With r²SCAN, we obtain for O at an interstitial site in InN a Bader charge of the O atom (defect charge +2) of -0.67 e and a Bader charge of the O atom (defect charge +1) of -0.82 e. With transition-state theory on ωB97M-V//r2SCAN+rVV10 with a CCSD(T) cluster correction, we obtain for the reaction OH* + CF3COOH → O2CCF3* + H2O (surface group's replacement) on amorphous SiO2 with 4.1×10¹⁴ OH/cm² (1.45 nm² surface cell) (remark: not checked against measurements; one patch of a glass that a learned potential made) a log10 of the rate constant of crossing the barrier in s⁻¹ (from the adsorbed state, 400 °C) of 2.1. With optB88-vdW//rev-vdW-DF2, we obtain for the MoCl5* + Al* → MoCl4* + AlCl* step on the (321) surface of Mo (remark: the same calculation in rev-vdW-DF2 missed its lab check; the barrier may be far too high, as the path may not begin at the reactant's lowest pose) an activation barrier from the separately adsorbed reactants of 0.77 eV. With B2GP-PLYP-D3(BJ)//ωB97X-D3(BJ), we obtain for the dissociative attachment process e + SF4 → F + SF3⁻ in the gas phase (remark: not checked against measurements) a thermochemical threshold energy at 0 K of 0.97 eV. With r2SCAN+rVV10, we obtain for the reaction O-H* + Mo(NtBu)2(NMe2)2 → O-Mo(NtBu)2(NMe2)* + HNMe2 (Mo(NtBu)2(NMe2)2 = bis(tert-butylimido)bis(dimethylamido)molybdenum) on hydroxylated monoclinic ZrO2(-111) with 4.5 bridging OH nm⁻² (1.33 nm² supercell) (remark: not checked against measurements) a reaction energy (from the separated reactants to the adsorbed products) of -1.60 eV, a reaction energy (from the separated reactants to the separated products) of -1.45 eV and a desorption energy of the gaseous product of 0.14 eV. With CCSD(T)//ωB97X-D3(BJ), we obtain for the gas-phase electron-impact dissociative ionization TaH2F + e⁻ → H⁺ + TaHF + 2e⁻ (remark: not checked against measurements; a ground state's spin is unsure) a thermochemical threshold energy at 0 K of 16.90 eV. With harmonic transition-state theory on optB88-vdW//rev-vdW-DF2, we obtain for H loss from cyclo[C(CH2CH3)CH2CH2CH2CH2CH2]* to the surface, giving cyclo[C(CH2CH3)CH2CH2CH2CH2CH]* + H*, on Ru(10-11) (remark: the same calculation in rev-vdW-DF2 missed its lab check on barriers) a log10 of the forward rate constant in s⁻¹ (200 °C) of 12.6, a log10 of the forward rate constant in s⁻¹ (300 °C) of 12.7, a log10 of the forward rate constant in s⁻¹ (400 °C) of 12.8 and a log10 of the backward rate constant in s⁻¹ (300 °C, per site at unit coverages) of 6.6. Calculations on CH3(ads) on θ-CuAl2(001) (Al-term., 9.6 Cl/nm² preadsorbed) (surface cell area 1.46 nm²) with rev-vdW-DF2 (remark: the surface itself rearranges; an adsorbed state may be short-lived; the layer has a lower arrangement that the search missed; may include a further rebuilding of the surface) yield a shortest bond from adsorbate C to surface Al of 1.97 Å and a C-H bond length within the adsorbate of 1.10 Å. With HSE06 on r2SCAN geometries, we obtain for a Zn atom (bonded to 4 O; 3.44 Å from the defect) at an O vacancy (charge 0; the missing O was bonded to 1 In, 1 Ga and 1 Zn; nearest metals Ga at 1.5 Å, Zn at 1.8 Å, In at 1.8 Å, In at 3.4 Å and Zn at 3.4 Å) in InGaZnO4 quenched into the amorphous state at 3 K ps⁻¹ (remark: such values missed their lab check; a learned potential made the glass; the sign means little, as η is near 1) a quadrupole coupling C_Q of ⁶⁷Zn of 20.7 MHz. Calculations on TiN in Fm-3m (in shear on (110) along [001], other stresses relaxed) with r²SCAN yield a volume change (at 21% shear strain) of 0.1 %, a volume change (at 24.5% shear strain) of 0.2 % and a volume change (at 28% shear strain) of 0.4 %. With rev-vdW-DF2 on r2SCAN+rVV10 geometries, we obtain for one Mo atom on free-standing pristine monolayer 1H-WSe2, at 6% biaxial tension (remark: the same calculation in r2SCAN+rVV10 missed its lab check; may not be converged) an energy relative to the free atom (at the transition state for passing through) of -1.41 eV. Calculations on an ordered monolayer of the phosphonic acid C10H6F17O3P (R-PO(OH)2 → RPO3H* + H*, R = 1H,1H,2H,2H-perfluorodecyl, H* on a surface anion) on bare Cu2O(111) (3.23 molecules per nm², 1 per cell) with rev-vdW-DF2 (remark: a non-stoichiometric surface may be more stable; includes a rearrangement of the surface) yield a number of gauche bonds in the tails of 0 per cell, a mean number of bonds to the surface of 1 per molecule and a bond length from the molecule's O to the surface's Cu of 1.86 Å. Calculations on the gas-phase reaction Ga(CF3)Cl2 → Ga(CF3)Cl + Cl with ωB97M(2)//PBE0-D3(BJ) (remark: not checked against measurements) yield a bond dissociation enthalpy at 298 K of 413.4 kJ/mol. Calculations on the gas-phase reaction W(OiPr)6 + H2O → W(OH)(OiPr)5 + iPrOH with ωB97M(2)//PBE0-D3(BJ) (remark: not checked against measurements) yield a reaction enthalpy at 298 K of 27.1 kJ/mol. With LAK on r2SCAN geometries, we obtain for a Zn atom (bonded to 4 O at 1.90 to 2.04 Å) in amorphous indium gallium zinc oxide with an atomic ratio of In:Ga:Zn = 2:1:2 (non-defective cell, melt-quench realization 3) (remark: such values missed their lab check; a learned potential made the glass) a quadrupole coupling C_Q of ⁶⁷Zn of -18.0 MHz. With GGA-PBEsol, we obtain for O in an interstitial site at the commensurate Al3Sc(111)/TaN(0001) interface, TaN in the WC-type structure with Ta termination (solute coverage 1 atom per 0.87 nm², 1:4 coincidence cell, 0° rotation, TaN strained -1.6% and -1.6%) (remark: the same calculation in r2SCAN missed its lab check; an idealized interface, with no sites tried inside the TaN; the conductor would break within itself first) a Rice-Wang change in the work of separation per solute atom (negative if embrittling) (solute on the Al3Sc fracture surface) of -1.45 eV.